DFT results

According to r2SCAN+rVV10, ScSbSe3 in Pnma has a bulk modulus of 34 GPa.

According to DFT-r2SCAN, hexagonal CrNbGe in P-62m (non-spin-polarized) has a bulk modulus of 211 GPa.

At the r2SCAN+rVV10 level, terlinguaite (Hg2OCl) shows a bulk modulus of 62 GPa.

According to DFT-r2SCAN, monoclinic Si2CN4 in Pc (non-spin-polarized) has a bulk modulus of 85 GPa.